DFT (r2SCAN) predicts that crystalline Nb3Pt on amorphous ZrO2 with 7 O/nm² between them (remark: a learned potential made the glass) has a work function of the metal surface exposed by separating the interface of 4.545 eV and a work per unit area to separate the interface without relaxation of 2.974 J/m^2.
DFT (r2SCAN) predicts that the largely disordered LaTl–amorphous HfSiO$_{4}$ interface, with 4.5 interfacial O atoms per nm² (remark: a learned potential made the glass) has a work function of the metal surface exposed by separating the interface of 2.730 eV.
DFT (r2SCAN) predicts that the Mn–amorphous Al$_{2}$O$_{3}$ interface (remark: a learned potential made the glass) has a work function of the metal surface exposed by separating the interface of 4.251 eV and a work per unit area to separate the interface without relaxation of 2.231 J/m^2.
DFT (r2SCAN) predicts that the crystalline Zr$_{3}$TaN$_{4}$–amorphous Al$_{2}$O$_{3}$ interface (remark: a learned potential made the glass) has a work function of the metal surface exposed by separating the interface of 4.326 eV and a work per unit area to separate the interface without relaxation of 0.916 J/m^2.